According to HSE06 on r²SCAN geometries, an O atom (bonded to 3 In and 1 Ga; 3.37 Å from the defect) at an O vacancy holding two H (charge +2; as one H on metal and a hydroxyl; the missing O was bonded to 4 In; nearest metals In at 2.1 Å, In at 2.3 Å, In at 2.5 Å, In at 2.6 Å and Ga at 3.3 Å) in amorphous oxide with a metal composition of In:Ga:Zn = 4:1:1 (remark: such values missed their lab check; a learned potential made the glass) has a C_Q(¹⁷O) of -2.68 MHz. At the r2SCAN meta-GGA level, a Zn atom (bonded to 4 O; 3.17 Å from the defect) at an O vacancy holding two H (charge 0; as two H on metals; the missing O was bonded to 1 In, 1 Ga and 1 Zn; nearest metals Zn at 2.1 Å, Ga at 2.2 Å, In at 2.6 Å, Ga at 2.8 Å and Zn at 3.1 Å) in amorphous oxide with a metal composition of In:Ga:Zn = 1:4:1 (remark: such values missed their lab check; a learned potential made the glass) shows a ⁶⁷Zn C_Q of 30.9 MHz and an electric field gradient asymmetry parameter of 0.44. At the HISS level, C on N's site with added H near the interface of Al2O3 on GaN(0001) (4.1 Å into the GaN from interface 1, the Ga face, (0001), of GaN against Al2O3) (remark: one site in one model; the same calculation in HSE06 missed its lab check) shows a +1/0 trap level above the GaN valence band edge of 0.24 eV. According to DFT (PBEsol), a Fe interstitial defect (Fe_i) in theta-aluminum(III) oxide (in the lowest form on its migration path) (remark: a rival form or path lies close; not checked against measurements) has a relaxation volume for q = +3, EF at the VBM of 15.9 Å^3 and a relaxation volume in charge state +3 with the Fermi level at the conduction band minimum of 37.5 Å^3.